Calculated properties

* LuCoSi in P4/nmm: PBEsol+DMFT largest persistent d-electron local moment in the paramagnet 0.151 μB, maximum short-time (τ = 0) d-shell moment 1.383 μB, mass enhancement m*/m 1.138
* Cd2Hg2ZnS5 in R3m: r2SCAN+D3(BJ)-ATM+SOC average volume per atom 24 A^3/atom
* Al2Si in P4/nmm: vdW-DF3-opt1 enthalpy of formation 0.1 eV per atom
* SrCdO2 in P4/mmm: SevenNet-l3i5 (machine-learned potential) enthalpy of formation -1.8 eV per atom
* barium gallate in Fd-3m: HISS calculated electronic band gap 4.0 eV
* AlBN2 in Pc, uniaxially strained by +0.5% along [001]: r2SCAN+rVV10 largest Al–ligand distance in the first coordination shell 1.945 Å, average strain perpendicular to the loading direction -0.119 %
* CaLaSe2 in P4/mmm: SG4 average volume per atom 26 A^3/atom
* Ca2CdSeO6 in R-3: GGA-PBEsol Debye temperature from elastic wave velocities 415.4 K
* SrCd2TeO6 in R-3: r²SCAN electron effective mass m* 0.31 mₑ
* Ag2HgSiTe4 in I-42m: r²SCAN enthalpy of formation -0.1 eV per atom
* Au3Ag2 in C2/m, -2.4% biaxial strain parallel to (001): r²SCAN density of states within about 0.2 eV of the Fermi energy 0.267 states/eV per atom, mean in-plane stress σ_∥ (positive = tensile) -2.630 GPa
* KAgO2 in C2/c, +0.5% biaxial strain parallel to (001): GGA-PBEsol lowest ω_opt(Γ) (< 0 if imaginary) 94.00 1/cm, mean clamped-ion dielectric constant 3.819, mean long-wavelength refractive index 1.954
* CoNi2Cu in P4/mmm: SCAN (remark: doubtful: it includes the strain energy of another functional's geometry) enthalpy of formation 0.0 eV per atom
* FePtNi10 in C2/m: EAM (force field) polycrystalline transverse sound velocity 2.712 km/s, Debye temperature from elastic wave velocities 406.1 K
* Fe5Ga in C2/m, uniaxially strained by +0.8% along [010]: GGA-PBEsol lowest ω_opt(Γ) (< 0 if imaginary) 132.1 1/cm
* TaRuVN3 in P3: HSE (remark: doubtful: it includes the strain energy of another functional's geometry) enthalpy of formation -0.5 eV per atom
* Hf3TaCN3 in Immm: LDA density of states within about 0.2 eV of the Fermi energy 0.285 states/eV per atom
* CaCdBi2S4Br2 in C2/m: MACE-MPA-0 (machine-learned potential) isotropic shear modulus μ (Hill approximation) 16.15 GPa, E_VRH 41.52 GPa, highest Γ-point phonon frequency of the simulation cell 310.8 1/cm, energy relative to the composition-weighted average of CaBiS2Br and CdBiS2Br in their C2/m forms -12.47 meV atom⁻¹, Voigt-Reuss-Hill Poisson ratio ν_VRH 0.285, longitudinal wave velocity of the polycrystalline aggregate 3.203 km/s
* Hf4AlPC2 in P-6m2: r2SCAN+SOC average volume per atom 16 A^3/atom
* NbRh in P4/mmm, +1.6% biaxial strain parallel to (100): HSE density of states within about 0.2 eV of the Fermi energy 0.707 states/eV per atom, Fermi velocity averaged over the Fermi surface 7.065 10⁵ m/s, E(ε) − E(0) 12.55 meV atom⁻¹, mean in-plane stress σ_∥ (positive = tensile) 7.698 GPa
* Cr6Al2GaC3 in C2/m: GGA-PBEsol average volume per atom 11 A^3/atom
* LaScTa2O8 in C2, in the unit cell of LaLuTa2O8: PBE0-1/3 (remark: without LO-TO splitting) highest optical phonon frequency at Γ 804 1/cm
* Ti2CN4 in P-3m1: PET-MAD-S 1.6 (machine-learned potential) K_0 181 GPa
* Na2AgRhCl6 in R3: PET-OMat-S+D3(BJ) (machine-learned potential) (remark: doubtful: it relaxed to a cell whose proportions differ from the given one's by over 8%) lowest ω_opt(Γ) (< 0 if imaginary) 42.82 1/cm
* Al4N3As in R-3m: LDA (remark: doubtful: it includes the strain energy of another functional's geometry) enthalpy of formation -1.0 eV per atom
* NaLaLiInCl6 in R3: r2SCAN0+SOC average volume per atom 28 A^3/atom
* Al2HfN2 in C2/m: r2SCAN+D3(BJ) lattice parameter a 5.124 Å, b lattice parameter 2.965 Å, unit-cell parameter c 7.600 Å, density 7.689 g/cc, average nearest-neighbour interatomic distance 2.033 Å, mean bond length at the Hf site for 6-fold coordination 2.335 Å
* AgGaP2Se5S in P1: SevenNet-0+D3(BJ) (machine-learned potential) enthalpy of formation -0.2 eV per atom
* SnSi4Ge2C in Pm, +2% biaxial strain in the (001) plane: r²SCAN largest Si–ligand distance in the first coordination shell 2.568 Å, relative change in the (001) interplanar spacing -0.861 %
* ZrWS3Te in P3m1: r2SCAN+rVV10 density of states within about 0.2 eV of the Fermi energy 0.452 states/eV per atom
* NaCdPSe4 in I-4: GGA-PBEsol (remark: doubtful: the cell is unstable against strain in DFT) C11 26.39 GPa, C12 14.08 GPa, C13 16.65 GPa, C33 21.80 GPa, C44 -5.07 GPa
* Ta4Mo in C2/m: EAM (force field) (remark: without LO-TO splitting) highest optical phonon frequency at Γ 199 1/cm